{"compound": "amorphous-phase InGaZnO4", "system": "Ga atom (neighbours O at 1.85, 1.86 and 1.87 Å; nearest metal Zn at 2.87 Å; 3.91 Å from the defect) with the most spin in its sphere at an O vacancy (charge +1; the missing O was bonded to 2 Ga and 1 Zn; nearest metals Ga at 2.3 Å, Zn at 2.7 Å, Ga at 3.2 Å, Ga at 3.3 Å and Zn at 3.5 Å)", "method": "r2SCAN", "remark": "not checked against measurements; a learned potential made the glass; this method's Ga and In couplings were 30 to 70% too small in two measured radicals; the isotropic part lacks core polarization; this form is never the stable one in HSE06", "isotropic component of the ⁶⁹Ga hyperfine coupling tensor [MHz]": 1293, "⁶⁹Ga hyperfine tensor principal component with the smallest absolute value [MHz]": 1230, "⁶⁹Ga hyperfine tensor eigenvalue of second-largest magnitude [MHz]": 1231, "largest-magnitude principal value of the ⁶⁹Ga hyperfine tensor [MHz]": 1419}
{"compound": "amorphous Ga2O3", "system": "Ga atom (neighbours O at 1.86, 1.91, 1.91 and 1.92 Å; nearest metal Ga at 2.82 Å; 1.78 Å from the defect) at an O vacancy holding one H (charge 0; as H on metal; the missing O was bonded to 3 Ga; nearest metals Ga at 1.4 Å, Ga at 1.8 Å, Ga at 2.6 Å, Ga at 3.4 Å and Ga at 3.5 Å)", "method": "HSE06 on r²SCAN geometries", "remark": "not checked against measurements; a learned potential made the glass; this method's Ga and In couplings were 30 to 70% too small in two measured radicals; the isotropic part lacks core polarization; this form is never the stable one in HSE06", "isotropic component of the ⁶⁹Ga hyperfine coupling tensor [MHz]": 344, "⁶⁹Ga hyperfine tensor principal component with the smallest absolute value [MHz]": 312, "⁶⁹Ga hyperfine tensor eigenvalue of second-largest magnitude [MHz]": 319, "largest-magnitude principal value of the ⁶⁹Ga hyperfine tensor [MHz]": 402}